| crystal | case | functional | remark | result |
|---|---|---|---|---|
| gaseous GeF2(OH)2 | name: difluorodihydroxygermane | binary-encounter-Bethe (BEB) theory on Hartree-Fock orbitals with an ωB97M-V threshold | this method missed its lab check | total electron ionization (EI) cross-section maximum 7.42 Å² |
| gaseous Ru(PhEt) | name: (ethylbenzene)ruthenium | binary-encounter-Bethe (BEB) theory on G0W0 levels//ωB97X-D3(BJ) | not checked against measurements | total electron ionization (EI) cross-section maximum 30.1 Å²; energy of the electron-impact ionisation cross-section maximum 68 eV |